Q: What does PET-OMat-S (machine-learned potential) give for Al substituting for Ni (8-fold site) in Hf2IrNi3Si4 [P-4m2] (1 in 12)?
A: The energy of substitution is 0.64 eV.